compound & symmetry & system & method & direction-averaged surface stress (tensile positive) [N/m] \\
\hline
As$_2$Se$_2$S & C2/m, no. 12 & (001) slab, outermost layer As, subsurface Se & r²SCAN+rVV10 & 0.2 \\
orthorhombic OsB2 & Pmmn & (010) surface, ending in half a plane of Os over B & DFT-r2SCAN & 1.9 \\
ScMn6Ge6 & P6/mmm & (0001) surface, ending in half a plane of Ge over Ge & DFT-r2SCAN & 1.2 \\
NbPdSi & Pnma & (001) surface, ending in Nb over Si & DFT-r2SCAN & 2.7 \\
Y$_3$Si$_4$ & Cmcm, no. 63 & (010) slab, outermost layer a half-occupied layer of Si, subsurface Y & DFT-r2SCAN & 0.2 \\
ScNi$_2$ & Fd-3m, no. 227 & (111) slab, outermost layer a half-occupied layer of Ni, subsurface Sc & DFT-r2SCAN & 2.6 \\
YFe$_2$Ge$_2$ & I4/mmm, no. 139 & (101) slab, outermost layer a half-occupied layer of Y, subsurface Fe & DFT-r2SCAN & -0.2 \\
BaCuSn$_2$ & Cmcm, no. 63 & (110) slab, outermost layer Ba, subsurface Sn & DFT-r2SCAN & 0.8 \\
HoGa$_2$ & P6/mmm, no. 191 & (10-10) slab, outermost layer Ga, subsurface Ho & DFT-r2SCAN & 3.1 \\
YNiSn & Pnma, no. 62 & (101) slab, outermost layer Y, subsurface YNiSn & DFT-r2SCAN & 0.3 \\
SrCuAs & P6$_3$/mmc, no. 194 & (10-11) slab, outermost layer a half-occupied layer of Sr, subsurface Cu & DFT-r2SCAN & 0.0 \\
Sr$_9$Sn$_3$O$_2$ & P-3m1, no. 164 & (01-12) slab, outermost layer a half-occupied layer of Sr, subsurface Sr$_3$Sn$_3$O$_2$ & DFT-r2SCAN & 0.8 \\
Lu$_2$Ti$_2$O$_7$ & C2/m, no. 12 & (111) slab, outermost layer O, subsurface O and Lu & DFT-r2SCAN & 0.2 \\
LaRuBN & P4/nmm, no. 129 & (100) slab, outermost layer LaRuBN, subsurface LaRuBN & DFT-r2SCAN & 2.1 \\
Ca5Ge3 & I4/mcm & (101) surface, ending in half a plane of Ca over Ca and Ge & DFT-r2SCAN & 0.6 \\
Ag$_6$SiO$_4$(SO$_4$) & I4$_1$/amd, no. 141 & (112) slab, outermost layer Ag, subsurface AgO & DFT-r2SCAN & -0.6 \\
Ba$_2$CrO$_4$ & P2$_1$/c, no. 14 & (010) slab, outermost layer a half-occupied layer of Ba$_2$O$_2$, subsurface Ba, pattern: 2 of 2 that end so & r²SCAN+U & 0.6 \\
BiAsO$_4$ & I4$_1$/a, no. 88 & (101) slab, outermost layer Bi, subsurface O & DFT-r2SCAN & 1.9 \\
Fe2TmO4(10-14) slab & R-3m & outermost layer O, subsurface FeO & DFT-r2SCAN & 0.0 \\
TaFeCoGa & F-43m, no. 216 & (100) slab, outermost layer a half-occupied layer of FeCo, subsurface TaGa & DFT-r2SCAN & 3.8 \\
hP12-WB$_2$ & P6$_3$/mmc, no. 194 & (10-12) slab, outermost layer W, subsurface B & DFT-r2SCAN & 2.9 \\
Pd3Ag2S & P4132 & (110) surface, ending in half a plane of Pd2S2 over Pd & DFT-r2SCAN & 2.1 \\
CaIrO$_3$ & Pnma, no. 62 & (100) slab, outermost layer 2 O, subsurface Ca & DFT-r2SCAN & 2.2 \\
delta-NbNi$_3$ & - & (001) slab, outermost layer 2 Ni, subsurface Ni & DFT-r2SCAN & 2.2 \\
PbS & Cmcm & (111) surface, ending in PbS over PbS & r²SCAN+rVV10 & 0.0 \\
SrGa$_2$ & P6/mmm, no. 191 & (0001) slab, outermost layer a half-occupied layer of Sr, subsurface 2 Ga & DFT-r2SCAN & -0.7 \\
C28H26Mn2N4O10 & P-1 & (011) surface, ending in H (out of CH) over 2 H (out of C3H3O), 2 H, half a plane of C, C3HO (out of C3H3O), H, C (out of CH) and CHNO & r²SCAN+rVV10 & 0.2 \\
BaIn & Cmcm & (001) surface, ending in BaIn over BaIn & DFT-r2SCAN & 1.0 \\
CaAl2Si2-type BaCd$_2$As$_2$ & - & (10-11) slab, outermost layer Cd, subsurface As & r²SCAN+rVV10 & 0.2 \\
SrPtIn6 & P4/mmm & (102) surface, ending in In over In and In & DFT-r2SCAN & 1.1 \\
Sr$_2$WO$_5$ & C2/c, no. 15 & (001) slab, outermost layer a half-occupied layer of O, subsurface Sr & DFT-r2SCAN & 1.8 \\
Hf$_2$GaN & R-3m, no. 166 & (10-14) slab, outermost layer Hf, subsurface GaN & DFT-r2SCAN & 4.1 \\